Simulation summary

formula & space group & system & method & remark & net spin moment [μ_B/atom] \\
\hline
maricite NaMnPO4 & Pnma & (100) biaxial strain, ε = -1% & PBEsol & not the ground state & 0.71 \\